Simulation summary

Crystal  Case  Functional  Remark  Segregation energy from a substitutional site in bulk Cu (negative if bound) [eV]
P at the Σ13 (510)[001] STGB in fcc Cu  substitutional at the most open Cu site, one solute per 0.98 nm²  r2SCAN meta-GGA  this method missed its lab check  -0.08